Calculated properties

We ran PBEsol on rhombohedral BeHg6Te7 in R3m and found that its volume is 32.7 Å³/atom.

We ran PET-OMat-S (machine-learned potential) on Ga3B4P7 in R3m and found that its volume is 15.4 Å³/atom.

We ran revTPSS on orthorhombic ScIn2AlN4 in Cmmm and found that its electron effective mass is 0.15 m_e.

When orthorhombic Mo3Ag in Cmmm is calculated with PET-OMAD-S (machine-learned potential), the formation energy is 0.22 eV/atom.

When cubic Y3AlO in Pm-3m is calculated with PBEsol (remark: without LO-TO splitting), the highest zone-center phonon is 432 cm-1.

When triclinic Ag2Mg2In2TeSe5 in P1 is calculated with HISS+SOC, the theoretical band gap is 1.59 eV.

We ran r2SCAN+SOC on Pb3SnS4 in C2/m and found that its volume is 25.9 Å³/atom.

We ran r2SCAN on orthorhombic CaO2 (calcium dioxide) in Cmcm and found that its volume is 14.0 Å³/atom.

When monoclinic Ga2Te2BrI in Cm is calculated with HSE06+D3, the theoretical smallest direct gap is 1.835 eV.

When tetragonal Ru3CuSi2 in P4/mmm is calculated with HSE06 (remark: doubtful: it includes the strain energy of another functional's geometry), the formation energy is -0.46 eV/atom.

When Ba2MgIn3 in Cm is calculated with rev-vdW-DF2 (remark: doubtful: the cell isn't fully relaxed), the density of states within about 0.2 eV of the Fermi level is 0.528 states/eV per atom.

When trigonal Sn2PbSi in P3m1 (pressurized to 4.5 GPa) is calculated with r2SCAN, the lowest optical phonon at the zone centre (negative if imaginary) is 15.27 cm⁻¹.

When tetragonal Ba2Zn2OSe2F2 in I4/mmm is calculated with PBEsol, the volume is 18.7 Å³/atom.

When rhombohedral Mg2HgZnS4 in R3m is calculated with PBEsol, the electron effective mass is 0.17 m_e.

When orthorhombic LaIn2 in Imma is calculated with AM05, the volume is 27.3 Å³/atom.

When Ta4NbW5 in P4/mmm is calculated with PET-OMAD-S (machine-learned potential), the shear modulus (Hill average) is 59.76 GPa, the Young's modulus (Hill average) is 164.9 GPa, the elastic constant C11 is 307.6 GPa, the elastic constant C12 is 190.0 GPa, the elastic constant C13 is 189.9 GPa and the elastic constant C33 is 309.2 GPa.

We ran SevenNet-0 (machine-learned potential) on ScAgSe2 in P3m1 and found that its lowest optical phonon at the zone centre (negative if imaginary) is 44.42 cm⁻¹.

When orthorhombic MgZn2S3 in Imm2 is calculated with HSE06, the theoretical smallest direct gap is 3.707 eV.

We ran optB88-vdW on monoclinic Cs2SrZn2Se4 in C2/m and found that its volume is 31.6 Å³/atom.

When orthorhombic BaSr3S4 in Cmmm is calculated with HSE06, the volume is 28.8 Å³/atom.

We ran PET-OMat-S (machine-learned potential) on tetragonal CaLu2Ru in P4/mmm and found that its elastic constant C44 is 19.93 GPa, its Poisson's ratio (Hill average) is 0.273, its longitudinal speed of sound in a polycrystal is 3.287 km/s, its transverse speed of sound in a polycrystal is 1.838 km/s and its elastic Debye temperature is 204.1 K.

When CsHHfF6 in P1 is calculated with HSE06, the theoretical smallest direct gap is 9.036 eV, the shear modulus (Hill average) is 3.46 GPa, the Young's modulus (Hill average) is 8.30 GPa, the Poisson's ratio (Hill average) is 0.199, the longitudinal speed of sound in a polycrystal is 1.546 km/s and the transverse speed of sound in a polycrystal is 0.948 km/s.

We ran r2SCAN+SOC on tetragonal LaSc2In3 in P4/mmm and found that its volume is 25.0 Å³/atom.

When triclinic CsRb3H4Se4 in P1 is calculated with MACE-MPA-0 (machine-learned potential) (remark: doubtful: it relaxed to a cell whose proportions differ from the given one's by over 8%), the shear modulus (Hill average) is 5.27 GPa, the Young's modulus (Hill average) is 13.98 GPa, the highest zone-centre vibration of the computed cell is 2286 cm⁻¹, the energy of mixing from CsHSe and RbHSe in the P-1 structure is 3.112 meV/atom, the Poisson's ratio (Hill average) is 0.327 and the longitudinal speed of sound in a polycrystal is 2.523 km/s.